Computed values

Formula  Symmetry  Functional  DOS near E_F (about ±0.4 eV) [states/eV per atom]
Ti7C3N4  No. 107  PBEsol  0.317
LaPd3N2I2  No. 9  PBE  0.385